Computed values

Zn₂P₂S₆ [#148] by r2SCAN + SOC -> spin-orbit-induced spin splitting in the valence band 0.00 meV, valence-band spin-splitting coefficient α 0.00 eV Å, spin splitting ΔCB 0.00 meV, conduction-band spin-splitting constant α 0.00 eV Å